La2CrO6 (C2/c), (20-1) surface, ending in 2 O over O by r2SCAN meta-GGA -> out-of-plane displacement of outer oxygen atoms (positive away from the slab centre) 0.04 Å
(1 0 0) ordered GaSb₀.₂₅As₀.₇₅ surface (P4̄3m), half a plane of SbAs termination above 2 Ga by r²SCAN+rVV10 -> out-of-plane displacement of outer antimony atoms (positive away from the slab centre) 0.20 Å, out-of-plane displacement of outer arsenic atoms (positive away from the slab centre) -0.02 Å
(022̄1) delafossite LaCuO₂ surface (R3̄m), half a plane of La termination above O by r2SCAN meta-GGA -> out-of-plane displacement of outer lanthanum atoms (positive away from the slab centre) -0.20 Å
(1 0 1) EuRh₂P₂ surface (I4/mmm), P termination above Rh by r2SCAN meta-GGA -> out-of-plane displacement of outer phosphorus atoms (positive away from the slab centre) 0.02 Å
(0 1 0) BaNi₂Si surface (Pmmn), Ni termination above BaSi by r2SCAN meta-GGA -> out-of-plane displacement of outer nickel atoms (positive away from the slab centre) -0.24 Å
(0 0 1) RbSb₂(PO₄)(SO₄)₂ surface (P1̄), half a plane of O termination above S, 2 O, half a plane of O and Rb by r2SCAN meta-GGA -> out-of-plane displacement of outer oxygen atoms (positive away from the slab centre) -0.05 Å
SnVO(PO4) (P-1), (010) surface, ending in half a plane of O over V by r²SCAN+U -> out-of-plane displacement of outer oxygen atoms (positive away from the slab centre) 0.08 Å
(101̄1) TlCrTe₂ surface (P3̄m1), half a plane of Tl termination above Te by r²SCAN+rVV10 -> out-of-plane displacement of outer thallium atoms (positive away from the slab centre) -0.06 Å
(0001) ilmenite NiTiO₃ surface (R3̄), Ni termination above 3 O by r²SCAN+U -> out-of-plane displacement of outer nickel atoms (positive away from the slab centre) -0.51 Å
(213̄0) hexagonal GaN surface, GaN termination above GaN by r2SCAN meta-GGA -> out-of-plane displacement of outer gallium atoms (positive away from the slab centre) -0.23 Å, out-of-plane displacement of outer nitrogen atoms (positive away from the slab centre) 0.01 Å
(0001) Li₃DySb₂ surface (P3̄m1), half a plane of Li termination above Li and Sb by r2SCAN meta-GGA -> out-of-plane displacement of outer lithium atoms (positive away from the slab centre) -0.48 Å
(2 0 1) Pr₂Ni₂Cd surface (P4/mbm), Ni termination above Pr by r2SCAN meta-GGA -> out-of-plane displacement of outer nickel atoms (positive away from the slab centre) -0.36 Å
(0 0 1) LaMgGe surface (P4/nmm), La termination above Ge by r2SCAN meta-GGA -> out-of-plane displacement of outer lanthanum atoms (positive away from the slab centre) -0.02 Å
MgTe2O5 (Pbcn), (110) surface, ending in O over Mg by r2SCAN meta-GGA -> out-of-plane displacement of outer oxygen atoms (positive away from the slab centre) 0.12 Å
(1 1 0) K₃BAs₂ surface (C2/c), KAs termination above K by r²SCAN+rVV10 -> out-of-plane displacement of outer potassium atoms (positive away from the slab centre) 0.07 Å, out-of-plane displacement of outer arsenic atoms (positive away from the slab centre) -0.21 Å
Y3Ag2Al3 (Cmcm), (100) surface, ending in Y3Ag2Al3 over Y3Ag2Al3 by r2SCAN meta-GGA -> out-of-plane displacement of outer yttrium atoms (positive away from the slab centre) -0.12 Å, out-of-plane displacement of outer silver atoms (positive away from the slab centre) -0.04 Å